Simulation summary

1. rhombohedral ScGaTe2 (R-3m): r²SCAN+rVV10 mean atoms-in-molecules (AIM) basin volume for Sc 12.1 Å³, mean atoms-in-molecules (AIM) basin volume for Ga 21.2 Å³, mean atoms-in-molecules (AIM) basin volume for Te 38.6 Å³
2. monoclinic Tl3BiNp2S6 (C2/m): r²SCAN+rVV10 mean atoms-in-molecules (AIM) basin volume for Tl 30.1 Å³, mean atoms-in-molecules (AIM) basin volume for Bi 22.1 Å³, mean atoms-in-molecules (AIM) basin volume for Np 21.1 Å³, mean atoms-in-molecules (AIM) basin volume for S 28.4 Å³